Computed values

According to DFT (LDA), AgCdIn (space group No. 69) has a density of states N(E) averaged over approximately EF ± 0.2 eV of 0.310 states/eV per atom.